Simulation summary

We ran HSE06 on r²SCAN geometries on a Zn atom (bonded to 4 O; 2.03 Å from the defect) at an O vacancy (charge +2; the missing O was bonded to 1 In, 1 Ga and 1 Zn; nearest metals Zn at 2.0 Å, In at 2.3 Å, Ga at 2.5 Å, Zn at 3.1 Å and In at 3.3 Å) in amorphous InGaZnO₄ cooled from the melt at 270 K/ps (remark: such values missed their lab check; a learned potential made the glass) and found that its C_Q (e²qQ/h) of ⁶⁷Zn is 46.7 MHz.